First-principles data

a (110)-oriented tetragonal ordered AlSb0.5As0.5 surface (space group P-4m2) was studied in r2SCAN+rVV10, where its surface energy equals 1.03 J/m².
The (10-12) surface of LuCo3Be2 (space group P6/mmm) was studied in r²SCAN, where its surface energy equals 2.48 J/m².
Within r²SCAN, a (311)-oriented orthorhombic AlSc2B6 surface (space group Pbam) is found to have a surface energy of 2.30 J/m².
a (21-31)-oriented epsilon-Fe2N-type W2C surface was studied in r²SCAN, where its surface energy equals 2.97 J/m².
The (101) surface of CaCu2O4 (space group I41/a) was studied in r2SCAN+U (remark: may be polar), where its surface energy equals 1.60 J/m².
Within r²SCAN, a (10-10)-oriented hexagonal SnPdSc surface (space group P-62c) is found to have a surface energy of 1.27 J/m².
Within r²SCAN, the (02-1) surface of Pd4Cu5Sb (space group P-1) is found to have a surface energy of 1.27 J/m².
Within r²SCAN, a (11-2)-oriented monoclinic Fe13Ge2 surface (space group C2/m) is found to have a surface energy of 2.32 J/m².
a (11-23)-oriented rhombohedral Ga4HgSb4Te surface (space group R3m) was studied in r²SCAN, where its surface energy equals 0.51 J/m².
a (201)-oriented orthorhombic In5CdTm2 surface (space group Pbam) was studied in r²SCAN, where its surface energy equals 0.86 J/m².
Within r²SCAN, a (21-30)-oriented hexagonal Bi2MnY6 surface (space group P-62m) is found to have a surface energy of 0.95 J/m².
a (221)-oriented cubic In7Pd8Zr surface (space group Pm-3m) was studied in r²SCAN, where its surface energy equals 1.11 J/m².
Within r²SCAN, the (110) surface of K3Pt4Pb4 (space group I-43m) is found to have a surface energy of 0.48 J/m².
Within r2SCAN+rVV10, a (331)-oriented cubic ordered ZnTe0.25S0.75 surface (space group P-43m) is found to have a surface energy of 0.69 J/m².
Within r²SCAN, a (111)-oriented tetragonal Ni4HfAs2 surface (space group P4_2/mnm) (spin polarisation off) is found to have a surface energy of 1.58 J/m².
The (111) surface of PrPd4Sb2 (space group P42/mnm) was studied in r²SCAN, where its surface energy equals 1.15 J/m².
Within r²SCAN, the (20-21) surface of Sc2BiSe (space group P63/mmc) is found to have a surface energy of 0.67 J/m².
Within r²SCAN, the (013) surface of Sr3Cu4Ge4 (space group Immm) is found to have a surface energy of 0.96 J/m².
Within r2SCAN+rVV10, a (102)-oriented tetragonal ordered ZnSe0.75S0.25 surface (space group I-42m) is found to have a surface energy of 0.58 J/m².
The (35-81) surface of Ag6Cd (space group R-3) was studied in r²SCAN, where its surface energy equals 0.95 J/m².
a (21-31)-oriented rhombohedral Ga3NiHf2 surface (space group R-3m) was studied in r²SCAN, where its surface energy equals 1.83 J/m².
Within r²SCAN, the (10-10) surface of Ca2Au7Al3 (space group P-6m2) (remark: perhaps lowered by a distortion) is found to have a surface energy of 0.82 J/m².
a (103)-oriented tetragonal Al4ZnNi surface (space group I4_1/amd) (spin polarisation off) was studied in r²SCAN, where its surface energy equals 1.41 J/m².
a (310)-oriented orthorhombic Cd2Au3Ba surface (space group Cmcm) was studied in r²SCAN, where its surface energy equals 0.70 J/m².
a (110)-oriented orthorhombic TaGdB4 surface (space group Pbam) was studied in r²SCAN, where its surface energy equals 2.48 J/m².
a (331)-oriented cubic InRhSc4 surface (space group F-43m) was studied in GGA-PBEsol, where its surface energy equals 1.42 J/m².
a (121)-oriented perovskite RhCaO3 surface was studied in r²SCAN, where its surface energy equals 1.43 J/m².
Within r²SCAN, a (121)-oriented orthorhombic Al2Sc5O2 surface (space group Imma) is found to have a surface energy of 1.25 J/m².
Within r2SCAN+rVV10, the (120) surface of ZnTiNb2O8 (space group P2) is found to have a surface energy of 1.34 J/m².
a (112)-oriented tetragonal Hg6Pr surface (space group P4/mmm) was studied in r²SCAN, where its surface energy equals 0.51 J/m².
Within r²SCAN, a (110)-oriented tetragonal ZnHf2Sb3 surface (space group P-4m2) is found to have a surface energy of 1.00 J/m².
Within r2SCAN+rVV10, the (111) surface of YHg2Te (space group Cmcm) is found to have a surface energy of 0.73 J/m².